crystal	case	functional	remark	result
InCl₃ on the Si(100)-(2×1):Cl surface, one Cl on every dimer atom	adsorbed without dissociation, 0.85/nm²	HSE06-D3//r²SCAN+rVV10	not checked against measurements; counts from the monomer, though the vapour can be largely dimers	adsorption energy (negative if bound) -0.59 eV
HCHO(ads) on CH-precovered Ir(111) with a CH areal density of 3.9 × 10^14 cm⁻²	1.03 nm² surface supercell	r²SCAN+rVV10//rev-vdW-DF2	the same calculation in rev-vdW-DF2 missed its lab check on clean surfaces	adsorption energy (negative if bound) -1.08 eV
BH₂Cl adsorbate on Mo(321)	-	RPBE//rev-vdW-DF2	the same calculation in rev-vdW-DF2 missed its lab check; some starts fell apart, so it may be short-lived	adsorption energy (negative if bound) -2.00 eV; formation energy (against BH3(g), HCl(g) and H2(g)) -2.88 eV
C2H4 adsorbed on 4H-SiC(0001), with one H on each top Si atom	coverage 1.02 per nm², intact	RPBE-D3//r²SCAN+rVV10	not checked against measurements	adsorption energy (negative if bound) -0.15 eV
Ga(acac)3 on the hydroxylated α-Al₂O₃(0001) surface with 15.3 bridging OH per square nanometre	adsorbed without dissociation, 0.73/nm²	HSE06-D3//r²SCAN+rVV10	not checked against measurements	adsorption energy (negative if bound) -1.18 eV
MoF₆ on clean TiN(100)	adsorbed without dissociation, 0.86/nm²	rev-vdW-DF2	the same calculation in r2SCAN+rVV10 missed its lab check	adsorption energy (negative if bound) -4.06 eV
AlMe3 adsorbed on amorphous SiO2 with 2.1 OSiMe3 and 2.1 OH per nm²	coverage 0.69 per nm², intact	RPA+rSE@PBEsol//r²SCAN+rVV10	not checked against measurements; distant slab atoms move, so it may depend on the cell's size; one small patch, and a learned potential made the glass; counts from the monomer, though the vapour can be largely dimers; the surface is metastable, as it has a lower form	adsorption energy (negative if bound) -1.08 eV
Si₂Cl₆ adsorbed on the O-precovered (9.7 nm⁻²), Si-terminated (112) surface of tetragonal MoSi₂	1.24 nm² surface supercell	RPBE//rev-vdW-DF2	the same calculation in rev-vdW-DF2 missed its lab check on clean surfaces; the surface itself rearranges; the layer rearranges into a lower form than its reference; the search may have missed a lower arrangement of the layer; may include a further rebuilding of the surface	adsorption energy (negative if bound) 0.43 eV; change in adsorption energy from the clean surface (positive if weaker) 0.05 eV
AlCl3 adsorbed on amorphous Si3N4 with 4.3 NH2 and 4.3 NH per nm²	coverage 0.86 per nm², intact	r²SCAN+rVV10	not checked against measurements; one small patch, and a learned potential made the glass; counts from the monomer, though the vapour can be largely dimers; the surface is metastable, as it has a lower form	adsorption energy (negative if bound) -2.53 eV
Rh(EtCp)(chd) adsorbed on Rh(111) precovered with 10.2 H per nm²	1.57 nm² cell, chd: 1,3-cyclohexadiene	r²SCAN+rVV10//rev-vdW-DF2	the same calculation in rev-vdW-DF2 missed its lab check on clean surfaces; the slab's lower magnetic state isn't used	adsorption energy (negative if bound) -1.64 eV; change in adsorption energy from the clean surface (positive if weaker) 0.27 eV
BuPO3H2 adsorbed on hydroxylated anatase TiO2(001), with 4.7 terminal OH per nm²	adsorbed without dissociation, 0.78/nm²	r²SCAN+rVV10	not checked against measurements; the real surface's reconstruction is left out	adsorption energy (negative if bound) -1.78 eV
RuCp2 adsorbed on Ru(0001) precovered with 10.1 O per nm²	1.59 nm² surface supercell	optB88-vdW//rev-vdW-DF2	the same calculation in rev-vdW-DF2 missed its lab check on clean surfaces; includes a transfer of charge that depends on the cell, and is probably overstated	adsorption energy (negative if bound) -1.04 eV
SiCl4 adsorbed on a free monolayer of MoS2, with one top S in 16 missing	coverage 0.72 per nm², intact	RPBE-D3//r²SCAN+rVV10	not checked against measurements	adsorption energy (negative if bound) -0.48 eV
SiH(NMe2)3 adsorbed on fluorinated monoclinic HfO2(-111), with 18.3 F per nm²	coverage 0.76 per nm², intact	ωB97M-V//r²SCAN+rVV10	not checked against measurements; the surface is metastable, as it has a lower form; a bond of the surface opens	adsorption energy (negative if bound) -1.69 eV
HF adsorption complex on an isolated two-dimensional WSe₂ single layer	adsorbed without dissociation, 0.66/nm²	HSE06-D3//r²SCAN+rVV10	not checked against measurements	adsorption energy (negative if bound) -0.17 eV
Ru(EtCp)2 adsorbed on Ru/Si-terminated CsCl-type RuSi(110)	-	rev-vdW-DF2	this method missed its lab check	adsorption energy (negative if bound) -0.90 eV; formation energy (against Ru(s), CH4(g) and H2(g)) 13.22 eV
AlMe3 adsorbed on GaN(0001), with H on three in four of the top Ga atoms	adsorbed without dissociation, 0.95/nm²	ωB97M-V//r²SCAN+rVV10	not checked against measurements; the slab has an unscreened polarization field; counts from the monomer, though the vapour can be largely dimers; a bond of the surface opens	adsorption energy (negative if bound) -1.68 eV
C2H5SH adsorbed on the clean GaAs(110) surface	adsorbed without dissociation, 0.74/nm²	HSE06-D3//r²SCAN+rVV10	the same calculation in r2SCAN+rVV10 missed its lab check	adsorption energy (negative if bound) -1.17 eV
AlMe2Cl adsorbed on bare cubic TaN(100), distorted	adsorbed without dissociation, 0.65/nm²	RPA@PBEsol//r²SCAN+rVV10	not checked against measurements; the program warned about an electronic state; the thin slab distorts; counts from the monomer, though the vapour can be largely dimers; the surface is metastable, as it has a lower form	adsorption energy (negative if bound) -2.41 eV
CH₃I adsorbate on the Al/Rh-terminated RhAl(110) facet	-	RPBE//rev-vdW-DF2	the same calculation in rev-vdW-DF2 missed its lab check	adsorption energy (negative if bound) -0.28 eV; formation energy (against CH4(g), HI(g) and H2(g)) 0.46 eV
CH4 adsorbed on bare monoclinic ZrO2(-111)	coverage 0.75 per nm², intact	rev-vdW-DF2//r²SCAN+rVV10	-	adsorption energy (negative if bound) -0.22 eV